Computed values

compound; system; theory; remark; result
melt-quenched amorphous InGaZnO4 (quench rate 3 K/ps); "Zn atom (neighbours O at 1.91, 2.09 and 2.09 Å; H at 1.60 Å; nearest metal Ga at 2.82 Å; 1.6 Å from the defect) at an O vacancy holding one H (charge -1; as H on metal; the missing O was bonded to 2 In and 1 Zn; nearest metals In at 1.8 Å, In at 1.8 Å, Zn at 2.0 Å, Ga at 3.0 Å and Ga at 3.4 Å)"; DFT-r2SCAN; "such values missed their lab check; a learned potential made the glass; metals trap two of the electrons, and in HSE06 such forms are almost never as stable as charge +1"; "quadrupole coupling C_Q of ⁶⁷Zn 26.7 MHz; field-gradient asymmetry η 0.59"
amorphous InGaZnO_x (In/Ga/Zn molar ratio 1/1/2); Zn atom (bonded to 4 O at 1.84 to 2.05 Å), defect-free, quenched sample 4; LAK on r2SCAN geometries; "such values missed their lab check; a learned potential made the glass"; quadrupole coupling C_Q of ⁶⁷Zn -29.6 MHz